{"formula": "MoRu3", "sg": "P-6m2, hexagonal", "xc": "r2SCAN", "elastic constant (C11) [GPa]": 511, "elastic constant (C12) [GPa]": 228, "elastic constant (C13) [GPa]": 192, "elastic constant (C33) [GPa]": 589, "elastic constant (C44) [GPa]": 143}
{"formula": "C20H24CuN2O4", "sg": "P-1, triclinic", "xc": "r2SCAN+rVV10", "elastic constant (C24) [GPa]": 4.6, "elastic constant (C25) [GPa]": 1.5, "elastic constant (C26) [GPa]": 10.6, "elastic constant (C34) [GPa]": 6.7, "elastic constant (C35) [GPa]": -10.3, "elastic constant (C36) [GPa]": -8.1}
{"formula": "Ba4GaTaO8", "sg": "Cmmm", "xc": "r2SCAN", "elastic constant (C44) [GPa]": 43.1, "elastic constant (C55) [GPa]": 45.1, "elastic constant (C66) [GPa]": 42.2}
{"formula": "Y3Pt2Si3", "sg": "Cmcm, orthorhombic", "xc": "r2SCAN", "elastic constant (C44) [GPa]": 60.2, "elastic constant (C55) [GPa]": 74.4, "elastic constant (C66) [GPa]": 73.3}
{"formula": "BaMnF5", "sg": "P212121, orthorhombic", "xc": "r2SCAN+U", "elastic constant (C44) [GPa]": 26.3, "elastic constant (C55) [GPa]": 15.6, "elastic constant (C66) [GPa]": 35.5}
{"formula": "Mn2(PO4)Cl", "sg": "Pna21, orthorhombic", "xc": "r2SCAN+U", "elastic constant (C44) [GPa]": 31.5, "elastic constant (C55) [GPa]": 27.8, "elastic constant (C66) [GPa]": 22.4}
{"formula": "Sc8CoAg2", "sg": "C2/m", "xc": "r2SCAN", "elastic constant (C44) [GPa]": 42.1, "elastic constant (C55) [GPa]": 21.5, "elastic constant (C66) [GPa]": 42.1, "elastic constant (C15) [GPa]": -3.1, "elastic constant (C25) [GPa]": 3.2, "elastic constant (C35) [GPa]": 0.6}
{"formula": "Y3ZrZn4", "sg": "P4/mmm, tetragonal", "xc": "r2SCAN", "elastic constant (C11) [GPa]": 101, "elastic constant (C12) [GPa]": 57.5, "elastic constant (C13) [GPa]": 61.0, "elastic constant (C33) [GPa]": 105, "elastic constant (C44) [GPa]": 53.7, "elastic constant (C66) [GPa]": 53.7}